First-principles data

According to rSCAN, Al$_2$Mn$_2$SiGe (space group P4mm) (m/n superlattice, m = 1, n = 1) has a magnetic moment of 0.67 Bohr magnetons per atom.
At the rSCAN level, a two-dimensional (2D) nanosheet of titanium telluride (TiTe$_2$) (bilayer, one layer rotated by 180°, Te over deeper-lying Te) shows a calculated bandgap of 0.00 eV.
At the PBEsol level, ordered In$_{0.25}$Ga$_{0.75}$P (space group Pmm2) shows a crystallographic density D$_x$ of 4.363 g cm⁻³, a mean nearest-neighbour distance of 2.376 Å, a lattice parameter a of 3.915 Å, a lattice parameter b of 7.852 Å, a unit-cell parameter c of 5.545 Å and an average distance between P and its 4 nearest neighbours of 2.403 Å.
At the r2SCAN level, PtPdGeSi (space group Pc) (m/n superlattice, m = 2, n = 2) shows a N(E) within ~0.4 eV of E$_F$ of 0.269 states/eV per atom.
According to MACE-MPA-0 (machine-learned potential), CdZnSeS (space group P-4m2) (4 + 4 superlattice) has a mean atomic volume of 24.9 Å^3/atom.
At the PBE+D3(BJ) level, NbMoSe2S2 (space group P-6m2) (4 + 4 superlattice) shows a N(E) within ~0.4 eV of E$_F$ of 0.393 states/eV per atom.
According to r2SCAN, a two-dimensional (2D) nanosheet of BiAsSe$_2$Te (2L, parallel, top-layer Te over bottom-layer Bi) (remark: doubtful) has an ionization potential (IP) of 5.92 eV.
According to PBE, Ti2MoWSe2S2 (space group P3m1) (2 + 2 superlattice) has a N(E) within ~0.4 eV of E$_F$ of 0.736 states/eV per atom.
According to PBEsol, intermetallic PtAu$_4$ (space group R$\bar{3}$m) has a lattice parameter a of 2.855 Å, a unit-cell parameter c of 35.13 Å, a crystallographic density D$_x$ of 19.74 g cm⁻³, a mean nearest-neighbour distance of 2.837 Å and an average distance between Au and its 12 nearest neighbours of 2.865 Å.
According to WC, ordered Cs$_{0.5}$Na$_{0.5}$Au (space group P4/mmm) has a N(E) within ~0.4 eV of E$_F$ of 0.104 states/eV per atom.
According to PBEsol, InGaSbBi (space group P3m1) (m/n superlattice, m = 3, n = 3) has a mean atomic volume of 33.2 Å^3/atom.
At the EAM (force field) level, intermetallic Fe$_2$Co$_3$Pt$_3$ (space group P$\bar{4}$m2) shows a mean atomic volume of 12.4 Å^3/atom.
At the r2SCAN level, barium niobium titanium oxide (Ba$_2$NbTiO$_6$) (space group P4/mmm) shows a N(E) within ~0.4 eV of E$_F$ of 0.202 states/eV per atom.
According to SCAN, intermetallic PdAuSn$_4$Bi$_4$ (space group P222$_1$) (m/n superlattice, m = 2, n = 2) has a N(E) within ~0.4 eV of E$_F$ of 0.449 states/eV per atom.
According to r2SCAN, lead tin selenide (Pb$_5$SnSe$_6$) (space group C2/m) has an average distance between Se and its 6 nearest neighbours of 3.078 Å.
At the LDA level, SnGeSi6 (space group P3m1) (3 + 3 superlattice) shows a mean atomic volume of 21.3 Å^3/atom.
According to LDA, a two-dimensional (2D) nanosheet of GeC has an ionization potential (IP) of 4.78 eV.
According to PBE+D3(BJ), Ta4Se7S (space group Cm) has an average distance between Ta and its 6 nearest neighbours of 2.580 Å.
At the PBE+D3 level, In2GaAlAs4 (space group Pmm2) shows a harmonic mean of the directional hole effective masses of 0.078 m_e.
According to PBEsol, Bi2AlRuO6 (space group R3) (2 + 2 superlattice) has a magnetic moment of 0.08 Bohr magnetons per atom.
According to PET-OMat-S+D3(BJ) (machine-learned potential), a two-dimensional (2D) nanosheet of SbNbC$_2$ (double layer, interlayer rotation 180°, Sb at the C top site) has an interlayer binding energy E$_b$ of the two sheets of 0.438 J/m^2.
According to AM05, Ruddlesden–Popper Nb$_2$SrLi$_2$O$_7$ (space group I4/mmm) has a formation enthalpy of -2.73 eV atom⁻¹.
According to PET-OMat-S+D3(BJ) (machine-learned potential), CuAu-ordered Ga2AsP (space group P-4m2) (1 + 1 superlattice) has a bulk modulus K of 75 GPa.
At the PET-OMAD-S (machine-learned potential) level, Pb$_4$GeCSn$_2$ (space group P$\bar{4}$m2) (m/n superlattice, m = 1, n = 1) shows a bulk modulus K of 42 GPa.